Computed values

With ωB97M-V//ωB97X-D3(BJ), we obtain for gaseous Ru(OH)2F3 an energy of the quartet relative to the doublet of 25.5 kJ/mol.